Calculated properties

compound	space group	case	functional	remark	result	measured
MnCoPt6Pd2Ni2	Pm	-	PBEsol	-	atomic volume 14 Å³/atom	-
TeSe2	-	S substituting for Se in a sheet, 1 in 24	r2SCAN	-	lattice parameter a 3.949 Å; thickness d from the bottommost to the topmost atom 3.327 Å; average bond length at the dopant site (3 nearest neighbors) 2.694 Å; relative change in area per atom -0.292 %	-
InAl2GaBP5	Cm	-	PET-OMat-S (machine-learned potential)	-	bulk elastic modulus 80 GPa	-
Mn-Fe-Co-Ni compound MnFeCoNi	I-4m2	-	PBEsol	-	density of states within about 0.4 eV of the Fermi energy 1.306 states/eV per atom; spin polarization near E_F 28.40 %; largest local spin magnetic moment μ_spin 1.914 μB	-
Heusler-type Mn3Si	-	iridium dopant on a manganese site (next to 8 Mn), 16.7% Ir doping	PBEsol+SOC	-	density of states within about 0.4 eV of the Fermi energy 0.943 states/eV per atom; net μ_spin per cell 6.936 μB; largest local spin magnetic moment μ_spin 1.582 μB; largest orbital moment magnitude on any atom 0.029 μB	-
Cu-Au-Sn compound CuAu5Sn4	-	(110)-oriented film, thickness ~12 Å, Ag replacing the outermost Sn atoms	PBEsol	-	average nearest-neighbor distance 2.663 Å; thickness d from the bottommost to the topmost atom 9.837 Å; distance from a substituted site to the nearest host atom in the film 2.713 Å	-
CoAl2TeO8	Cmmm	-	HSE12s	-	largest local spin magnetic moment μ_spin 1.054 μB	-
potassium copper iridium hydride (K2CuIrH6)	P-3m1	(11-20) face, 8.4 Å thick film	PBEsol	-	VBM depth below vacuum 3.4 eV	-
Al3InBr12	C2	-	PET-OMat-S+D3(BJ) (machine-learned potential)	-	Voigt–Reuss–Hill shear modulus 9.58 GPa; polycrystalline Young's modulus (Hill) 24.22 GPa; highest zone-center phonon frequency of the computed cell 350.2 1/cm; mixing energy relative to InBr3 and AlBr3 in the C2/m structure 4.793 meV per atom; Poisson's ratio (Voigt–Reuss–Hill average) 0.264	-
Sc-Ir-Ga compound ScIrGa	Pnma	lead dopant on a gallium site, substitution level 1/8	HSE06	-	substitution energy E_sub 1.5 eV	-
lanthanum copper oxide (LaCu2O4)	I4_1/a	silver dopant on a copper site, substitution level 1/8	r2SCAN	doubtful: the cells may differ in a second way, such as a distortion that only some of them made, so their differences needn't come from the stated change	density of states within about 0.4 eV of the Fermi energy 0.147 states/eV per atom; spin polarization near E_F 61.61 %; largest local spin magnetic moment μ_spin 0.562 μB	-
niobium gallium antimonide (Nb5Ga2Sb)	I4/mcm	neutral antimony vacancy defect, 32-atom host supercell	r2SCAN	-	average displacement of first-nearest-neighbor atoms away from the defect site -0.110 Å; greatest distance moved by any host atom 0.167 Å	-
CaMgCu2P2	P-3m1	-	rMS-RPBEl	-	density of states within about 0.2 eV of the Fermi energy 0.070 states/eV per atom	-
Zr2TiSiO8	Cmm2	neutral zirconium vacancy defect (site 2 of 2), 48-atom host supercell	r2SCAN	-	largest local spin magnetic moment μ_spin 0.709 μB	-
chromium manganese carbide (CrMn2C)	Cmcm	-	PBEsol	without LO-TO splitting	highest optical phonon frequency at Γ 696 1/cm	-
Cr-Ir compound CrIr5	P-62m	(10-10) face, 4.1 Å thick film	PBEsol+SOC	-	magnetization M 0.3 μB/atom	-
tungsten molybdenum silicide (W4MoSi10)	C2/m	(100) face, 8.3 Å thick film	r2SCAN	-	workfunction 4.5 eV	-
strontium aluminum oxide (SrAl4O7)	C2/c	mercury dopant on an aluminum site (site 1 of 2), substitution level 1/16	HISS	-	calculated largest spacing between adjacent energy levels near the Fermi level 4.104 eV; calculated ε(lowest unoccupied) − ε(highest occupied) 2.001 eV; net μ_spin per cell 1 μB; largest local spin magnetic moment μ_spin 0.261 μB	SrAl4O7 (C2/c): optical gap 5.11 eV (powder, doped with 15% Dy3+, combustion synthesis, UV absorption)
Ta3C2	R-3c	(10-11) surface, 4.5 Å film	r2SCAN	-	workfunction 3.7 eV	-
titanium vanadium carbide (Ti3VC3)	Cmcm	(001) face, 8.6 Å thick film	HSE06	-	workfunction 3.9 eV	-
La-Ga-Al compound LaGa2Al4	Cmmm	(100) face, 6.3 Å thick film	r2SCAN	-	workfunction 4.0 eV	-
Au-Ag-Cd compound Au4Ag3Cd2	C2/m	-	SevenNet-l3i5 (machine-learned potential)	-	Voigt–Reuss–Hill shear modulus 11.24 GPa; polycrystalline Young's modulus (Hill) 32.52 GPa; highest zone-center phonon frequency of the computed cell 137.2 1/cm; Poisson's ratio (Voigt–Reuss–Hill average) 0.446; longitudinal sound velocity v_l (polycrystalline) 2.957 km/s; polycrystalline shear wave velocity 0.923 km/s	-
CaGeSeO6	P312	(11-20) face, 9.8 Å thick film	MS0	doubtful: it includes the strain energy of another functional's geometry	surface energy σ 1.1 J m-2	-
titanium indium nitride (Ti3InN)	C2/m	(100) face, 8.9 Å thick film	r2SCAN+SOC	-	density of states within about 0.2 eV of the Fermi energy 0.890 states/eV per atom	-